Calculated properties

When CdS (P63mc) at ambient pressure is measured, the electron mass is 0.2 m_e (300 K). We ran DFT-LDA on zinc-blende CdS [F-43m] (at 1 GPa) and found that its electron effective mass is 0.12 m_e.
We ran GGA-PBEsol on Br5IPbRb2Sn [Pmmm, no. 47] and found that its electron effective mass is 0.13 m_e.